DFT results

compound  space group  theory  surface energy per unit area [J/m²]
(001)-oriented Mn₃Fe surface  #1  DFT-r2SCAN  1.8